Calculated properties

Compound; Symmetry; System; Theory; Remark; Valence band maximum below the vacuum level [eV]; measured
wurtzite AlN; -; (10-10) face, film thickness 8.1 Å; HSE06@PBE; -; 6.56; AlN (P63mc): ionisation energy = 9.5 eV (air-exposed epitaxial film, unchanged after sputter and anneal, synchrotron ARUPS)
diamond cubic Si; Fd-3m; (1 1 1) face, d_slab = 9.4 Å, hydrogen termination; PBE; -; 4.84; -
CdHg2Te3; -; (010) film, about 14 Å thick ({110} on the underlying cubic axes); PBEsol; -; 5.04; -
WSeTe; -; freestanding sheet; PBEsol; doubtful; 4.66; -